compound; symmetry; functional; remark; energy relative to the composition-weighted average of KTaO3 and LiTaO3 in their Pm-3m forms [meV atom⁻¹]
KLiTa2O6; Fm-3m, no. 225; HSE06 hybrid DFT; doubtful: it includes the strain energy of another functional's geometry; 4.154